Q: What does PET-OMat-S (machine-learned potential) give for Pb4S4SeSn2Te (C2)?
A: The highest Γ-point phonon frequency of the simulation cell is 195.4 cm⁻¹.

Q: What does GFN1-xTB (tight binding) give for Ga3InN4 (P-43m)?
A: The highest Γ-point phonon frequency of the simulation cell is 464.3 cm⁻¹ and the alloy formation enthalpy from the F-43m parent compounds GaN and InN is -50.88 meV per atom.

Q: What does SevenNet-0 (machine-learned potential) give for C3GePb2Si3Sn3 (Cm)?
A: The highest Γ-point phonon frequency of the simulation cell is 808.2 cm⁻¹.

Task: estimate the DFT (LDA) result for cubic strontium fluoride (Fm-3m).
Answer: highest Γ-point phonon frequency of the simulation cell 372.8 cm⁻¹

Task: estimate the DFT (PBE) result for Al4P3Sb (Cm).
Answer: highest Γ-point phonon frequency of the simulation cell 423.1 cm⁻¹

Q: What does PET-MAD-S 1.6 (machine-learned potential) give for cubic silicon nitride?
A: The highest Γ-point phonon frequency of the simulation cell is 963.7 cm⁻¹.

Q: What does MACE-MPA-0 (machine-learned potential) give for GeHfO8SiSn (Cm)?
A: The highest Γ-point phonon frequency of the simulation cell is 783.0 cm⁻¹.

Task: estimate the GFN1-xTB (tight binding) result for AlInGa2P4 (I-42m).
Answer: highest Γ-point phonon frequency of the simulation cell 414.1 cm⁻¹ and alloy formation enthalpy from the P-4m2 parent compounds InGaP2 and AlGaP2 -71.00 meV per atom

Q: What does DFT (PBEsol) give for Hf3S2Se2Si4Zr (I4mm)?
A: The highest Γ-point phonon frequency of the simulation cell is 416.5 cm⁻¹ and the alloy formation enthalpy from the P4mm parent compounds Zr2Si2SeS and Hf2Si2SeS is 0.269 meV per atom.

Q: What does DFT (PBEsol) give for AlGaP2 (P-4m2)?
A: The highest Γ-point phonon frequency of the simulation cell is 433.9 cm⁻¹ and the alloy formation enthalpy from the F-43m parent compounds AlP and GaP is 2.583 meV per atom.

Task: estimate the PBE+D4 result for BaSr2Cl6 (P-6).
Answer: highest Γ-point phonon frequency of the simulation cell 232.7 cm⁻¹ and alloy formation enthalpy from the P-62m parent compounds BaCl2 and SrCl2 -8.602 meV per atom

Task: estimate the PET-OMat-S+D3(BJ) (machine-learned potential) result for As3Ca4Cd4Cl4P (P-6m2).
Answer: highest Γ-point phonon frequency of the simulation cell 260.2 cm⁻¹ and alloy formation enthalpy from the P-6m2 parent compounds CdCaAsCl and CdCaPCl -0.147 meV per atom

Q: What does SevenNet-l3i5+D3(BJ) (machine-learned potential) give for Ag8OS3 (F-43m)?
A: The highest Γ-point phonon frequency of the simulation cell is 417.7 cm⁻¹.

Task: estimate the PET-OMat-S (machine-learned potential) result for half-Heusler NiSbY.
Answer: highest Γ-point phonon frequency of the simulation cell 199.4 cm⁻¹

Task: estimate the PET-MAD-S 1.6 (machine-learned potential) result for BaSrHfZrO6 (Pmmm).
Answer: highest Γ-point phonon frequency of the simulation cell 810.9 cm⁻¹

Task: estimate the PET-OMat-S (machine-learned potential) result for silicon (Cmcm).
Answer: highest Γ-point phonon frequency of the simulation cell 506.5 cm⁻¹

Task: estimate the DFT (PBE) result for AlN2Sc (P3m1).
Answer: highest Γ-point phonon frequency of the simulation cell 771.4 cm⁻¹

Q: What does PET-OMat-S (machine-learned potential) give for molybdenum trioxide (P4/nmm)?
A: The highest Γ-point phonon frequency of the simulation cell is 934.6 cm⁻¹.

Q: What does DFT (LDA) give for AlN (Fm-3m)?
A: The highest Γ-point phonon frequency of the simulation cell is 736.5 cm⁻¹.

Task: estimate the PET-OMat-S (machine-learned potential) result for Pb4Si5Ge3 (P3m1).
Answer: highest Γ-point phonon frequency of the simulation cell 337.2 cm⁻¹ and alloy formation enthalpy from the P-6m2 parent compounds PbGe2 and PbSi2 18.64 meV per atom

Task: estimate the DFT (PBEsol) result for corundum-type gallium oxide.
Answer: highest Γ-point phonon frequency of the simulation cell 671.4 cm⁻¹

Q: What does PET-OMat-S (machine-learned potential) give for AlAs4GaIn2 (Pmm2)?
A: The highest Γ-point phonon frequency of the simulation cell is 326.6 cm⁻¹.

Task: estimate the DFT (PBE) result for zinc-blende ZnS.
Answer: highest Γ-point phonon frequency of the simulation cell 312.1 cm⁻¹

Q: What does SevenNet-l3i5 (machine-learned potential) give for Au3Mg2Zn (P-3m1)?
A: The highest Γ-point phonon frequency of the simulation cell is 243.7 cm⁻¹ and the alloy formation enthalpy from the Pm-3m parent compounds AuZn and AuMg is -9.471 meV per atom.

Q: What does DFT (PBE) give for AlAs2Ga2InP2 (Pm)?
A: The highest Γ-point phonon frequency of the simulation cell is 385.0 cm⁻¹ and the alloy formation enthalpy from the Pm parent compounds Ga3AlP2As2 and In3AlP2As2 is 20.75 meV per atom.

Q: What does DFT (r2SCAN) give for Pb2STe (P4/mmm)?
A: The highest Γ-point phonon frequency of the simulation cell is 99.74 cm⁻¹.

Q: What does GFN1-xTB (tight binding) give for zinc-blende GeSi (F-43m)?
A: The highest Γ-point phonon frequency of the simulation cell is 331.9 cm⁻¹.

Task: estimate the DFT (PBEsol) result for HZO (I41/a).
Answer: highest Γ-point phonon frequency of the simulation cell 694.2 cm⁻¹ and alloy formation enthalpy from the P42/nmc parent compounds ZrO2 and HfO2 0.340 meV per atom

Task: estimate the MACE-MPA-0 (machine-learned potential) result for K4Bi2O5 (Amm2).
Answer: highest Γ-point phonon frequency of the simulation cell 607.6 cm⁻¹

Task: estimate the DFT (PBE) result for AlN4Sc3 (Pm-3m).
Answer: highest Γ-point phonon frequency of the simulation cell 548.4 cm⁻¹ and alloy formation enthalpy from the Fm-3m parent compounds ScN and AlN 113.8 meV per atom

Q: What does MACE-MPA-0+D3(BJ) (machine-learned potential) give for a 2D slab of AlGaIn2Se4?
A: The highest Γ-point phonon frequency of the simulation cell is 359.0 cm⁻¹ and the alloy formation energy referenced to the corresponding InGaSe2 and InAlSe2 sheets is -11.81 meV per atom.

Q: What does DFT (LDA) give for O6SnSr2Ti (Fm-3m)?
A: The highest Γ-point phonon frequency of the simulation cell is 849.9 cm⁻¹.